| Compound | Space group | System | Theory | Remark | Result |
|---|---|---|---|---|---|
| tetragonal CrPt₉Ag₂ | P4/mmm | - | DFT-PBEsol | doubtful | N(E) within ~0.4 eV of EF 1.045 states/eV per atom; largest atomic spin magnetic moment 2.370 Bohr magnetons |
| CuScAlSe2Te2 | C2 | - | DFT-HSE06 | - | N(E) within ~0.2 eV of EF 0.104 states/eV per atom |
| triclinic Ga₂AlB₂As₅ | P1 | - | MACE-MPA-0 (machine-learned potential) | - | mean atomic volume 19.4 Å³ per atom |
| monoclinic Ag₄Cd₂SiGeS₈ | Pm | (001)-plane biaxial strain: -1% | DFT-r2SCAN | - | calculated smallest direct gap 1.292 eV |
| tetragonal Al₂Te₃ | I4₁md | under uniaxial strain of +3.6% in the [110] direction, other dimensions fixed | SG4 | - | strain-induced change in total energy 4.381 meV per atom; longitudinal stress in uniaxial tension (+) or compression (−) 1.185 GPa |
| monoclinic Ga₂SSeTe | Pm | - | HSE06+D3(BJ) | doubtful | electron effective mass m* 0.35 m0 |
| cubic double perovskite Sr₂AlNbO₆ | - | (111)-plane biaxial strain: +2.25% | DFT-PBEsol | - | mean atomic volume 12.1 Å³ per atom |
| cubic CaF₂ | Fm3̄m | +0.5% axial strain in the [111] direction | DFT-PBEsol | - | electron effective mass m* 0.55 m0 |